Calculated properties

With DFT (r2SCAN), we obtain for Rb3TeO4F [P-43m] a mean electron mass of 0.75 electron masses.
With DFT (r2SCAN), we obtain for FK2NbO3 [I4mm, No. 107] a mean electron mass of 0.47 electron masses.
With DFT (r2SCAN), we obtain for Nb3O5 [Cc, No. 9] a mean electron mass of 2.00 electron masses.
Calculations on ordered Ba3Sb0.5P1.5 [P2_1/m, No. 11] with r2SCAN+rVV10 yield a mean electron mass of 0.59 electron masses.
Calculations on Cd2SeS [P-4m2] with r2SCAN+rVV10 yield a mean electron mass of 0.13 electron masses.
Calculations on Ca3UP4 [P2/c] with DFT (r2SCAN) yield a mean electron mass of 9.80 electron masses.
Calculations on CrO8Pa2Zn [C2/m, No. 12] with DFT (r2SCAN) yield a mean electron mass of 11.00 electron masses.
With DFT (r2SCAN), we obtain for Cu2S7U3 [P6_3, No. 173] a mean electron mass of 6.40 electron masses.
With DFT (r2SCAN), we obtain for LaO6Pm2Rb3 [C2/m, No. 12] a mean electron mass of 0.64 electron masses.
With DFT (r2SCAN), we obtain for YAg2IO6 [R-3] a mean electron mass of 0.37 electron masses.
Calculations on Cl3InZn [Cc, No. 9] with r2SCAN+rVV10 yield a mean electron mass of 1.60 electron masses.
Calculations on Ba2MoO6Th [I4/m, No. 87] with r2SCAN+U yield a mean electron mass of 1.10 electron masses.